{"formula": "ordered Zr₀.₂₅Ti₀.₇₅O₂", "sg": "P4̄m2, no. 115", "case": "ε_[110] = -1.5%, uniaxial", "xc": "PET-OMat-S (machine-learned potential)", "strain energy [meV/atom]": 1.255, "σ (uniaxial, tension positive) [GPa]": -2.139}